Cu6Zn (space group R-3m), +3% biaxial strain in the (0001) plane
functional: GGA-PBEsol
average DOS within approximately ±0.2 eV of the Fermi level: 0.291 states/eV per atom
E(ε) − E(0): 16.42 meV/atom
average in-plane stress (σ$_{xx}$ + σ$_{yy}$)/2 (tensile > 0): 7.398 GPa

SiO2 (space group P6222)
functional: GGA-PBEsol
remark: doubtful
harmonic average of the effective mass of holes over crystal directions: 2.946 m₀

WMo$_{2}$Si$_{6}$ (space group C222), under biaxial strain of +3% in the (010) plane
functional: PET-OMat-S (machine-learned potential)
E(ε) − E(0): 31.83 meV/atom
average in-plane stress (σ$_{xx}$ + σ$_{yy}$)/2 (tensile > 0): 12.00 GPa

ZrTa2Nb3N6 (space group C2/m), at 8 GPa
functional: GGA-PBE
volume: 10.7 Å³ per atom